Computed values

Within GGA-PBEsol, YLuNbAsO8 [I-4m2] is found to have an elastic constant C13 of 91.20 GPa, an elastic constant C33 of 314.9 GPa, an elastic constant C44 of 40.88 GPa, a Poisson's ratio (Hill average) of 0.340, a longitudinal speed of sound in a polycrystal of 5.950 km/s and a transverse speed of sound in a polycrystal of 2.933 km/s.

Os1 Ti2 [P-3m1] was studied in HSE, where its elastic constant C13 equals 161.3 GPa, its elastic constant C33 equals 317.1 GPa, its elastic constant C44 equals 106.1 GPa, its largest spin moment on one atom equals 1.360 μB, its Poisson's ratio (Hill average) equals 0.304 and its longitudinal speed of sound in a polycrystal equals 5.752 km/s.

Ge2 Hf2 Ni1 Pt1 [R3m] was studied in GGA-PBEsol, where its elastic constant C13 equals 102.9 GPa, its elastic constant C33 equals 275.3 GPa, its elastic constant C44 equals 71.58 GPa, its Poisson's ratio (Hill average) equals 0.300, its longitudinal speed of sound in a polycrystal equals 4.655 km/s and its transverse speed of sound in a polycrystal equals 2.490 km/s.

Within GGA-PBEsol, Al3 As1 Sb2 [P3m1] is found to have an elastic constant C13 of 31.55 GPa, an elastic constant C33 of 114.6 GPa, an elastic constant C44 of 27.98 GPa, a Poisson's ratio (Hill average) of 0.270, a Vickers hardness (empirical estimate) of 4.782 GPa and a longitudinal speed of sound in a polycrystal of 4.954 km/s.